crystal, symmetry, case, method, remark, result
trigonal La2SnI2, P-3m1, "two-dimensional crystal, thickness of 3 layers", HSE06+D3, -, ionization energy 4.70 eV
orthorhombic ZrIBr2, Amm2, "Cl dopant on an I site, on 1 of 8 sublattice sites", r²SCAN+D3(BJ)-ATM, -, substitution energy -0.93 eV
ZrFeNi4, F-43m, -, EAM (force field), -, volume 12.2 Å³ per atom
cubic Mn2FeAs, F-43m, -, PBEsol+DMFT, -, largest lasting moment of a d shell in the paramagnet 2.789 μB; largest instantaneous moment of a d shell 3.089 μB
orthorhombic ScPd4ZnGa2, Immm, -, MS1, -, computed band gap 0.00 eV
orthorhombic V11Co, Immm, "(001)-oriented surface, 18.4 Å thick layer", HSE06 hybrid DFT, -, work function 4.91 eV
monoclinic KAgF5, C2/m, "(100)-oriented surface, 4.2 Å thick layer", r²SCAN+D3(BJ), -, surface energy 0.19 J/m²
monoclinic CdSnGe2O6, C2/c, -, DFT (PBEsol), -, electron effective mass 0.92 electron masses
rhombohedral IrPd3Al4, R3, "Ga dopant on an Al site (next to 6 Al, 2 Ir and 5 Pd), on 1 of 16 sublattice sites", r²SCAN+SOC, doubtful: it includes the strain energy of another functional's geometry, substitution energy 0.66 eV
monoclinic MgPb4Se5, C2/m, "(110)-oriented surface, 12.0 Å thick layer", DFT (PBEsol), -, surface energy 0.45 J/m²
RuNi5, Amm2, -, PBEsol+DMFT, -, largest lasting moment of a d shell in the paramagnet 0.371 μB; largest instantaneous moment of a d shell 1.575 μB; mass enhancement of the quasiparticles 1.966
Heusler ZrNi2In, Fm-3m, "(110) surface, 8.8 Å film", vdW-DF-C09, -, work function 3.79 eV